MgCu2F6 in P-31m, No. 162 / r2SCAN / net spin moment: 0.2 μB/atom
Mo4SeTe7 in P3m1, -3.6% biaxial strain in the (0001) plane / LDA / average volume per atom: 22 Å^3/atom
Y2CuZn4Ga3 in P-4m2, No. 115 / PBEsol / theoretical E_g: 0.0 eV
CaNiO in P4_2/mmc, No. 131 / r2SCAN / bulk modulus B_0: 105 GPa
Li4MnPd5 in P4/mmm, No. 123 / PBEsol (remark: not the ground state; doubtful: two programs disagree under PBEsol) / net spin moment: 0.4 μB/atom
Ru3RhPt2 in P3m1 / HSE06 / formation enthalpy: 0.0 eV per atom
LiCd2GaSe3S in P1, No. 1 / r2SCAN / average volume per atom: 25 Å^3/atom
Sn2BiNbO6 in R3 / rev-vdW-DF2 / effective mass of electrons: 1.21 m₀
BaPd2O3 in Cmmm, on the lattice of BaCu2O3 / PBEsol+DMFT / maximum dynamically screened moment of a d shell in the paramagnetic state: 0.028 μB / maximum short-time (τ = 0) d-shell moment: 0.780 μB
VNbWRu3 in P4mm, No. 99 / LDA / DOS within ~0.2 eV of E_F: 0.978 states/eV per atom
In2Ga2BAs5 in I-4m2, No. 119 / HSE06 / average volume per atom: 23 Å^3/atom
Ag3Pd2Sn in C2, No. 5, at 7.5 GPa / r2SCAN+SOC / DOS within ~0.2 eV of E_F: 0.311 states/eV per atom